{"compound": "orthorhombic BiMgO(BO3)", "space_group": "Pnma", "method": "HSE06 hybrid DFT", "calculated smallest direct gap [eV]": 4.07, "calculated band gap with SOC [eV]": 3.54}
{"compound": "tetragonal CeGeO4 (cerium(IV) germanate)", "space_group": "I41/amd", "method": "r2SCAN meta-GGA", "average volume per atom [Å3/atom]": 13.6}
{"compound": "rhombohedral zirconium nitride Zr6N", "space_group": "R-3", "method": "r2SCAN meta-GGA", "lowest Drude plasma frequency in any crystal direction [eV]": 2.12, "free-carrier plasma frequency along the direction where it is highest [eV]": 2.73, "Fermi velocity (RMS average) [10⁵ m/s]": 2.37, "resistivity–MFP product [10⁻¹⁶ Ω m²]": 22.7, "(ρλ)_min (best transport axis) [10⁻¹⁶ Ω m²]": 17.8, "worst-axis ρλ product [10⁻¹⁶ Ω m²]": 26.4}
{"compound": "monoclinic Na2SbAsSe4", "space_group": "C2", "method": "r2SCAN+rVV10", "average volume per atom [Å3/atom]": 25.7}
{"compound": "CuIn2Ge2P5", "space_group": "C2", "method": "r2SCAN meta-GGA", "formation energy per atom [eV/atom]": -0.21}
{"compound": "B2 NiAl", "space_group": "Pm-3m", "method": "r2SCAN meta-GGA", "magnetization M [Bohr magnetons per atom]": 0.00}
{"compound": "rhombohedral TiSe2 (titanium diselenide)", "space_group": "R-3m", "method": "r2SCAN+D4", "magnetization M [Bohr magnetons per atom]": 0.00}
{"compound": "hexagonal barium manganese sulfide BaMnS3", "space_group": "P63/mmc", "method": "r2SCAN meta-GGA", "density [g cm⁻³]": 4.29, "energy relative to competing phases [meV atom⁻¹]": 5, "atomization energy per atom [eV/atom]": 4.31}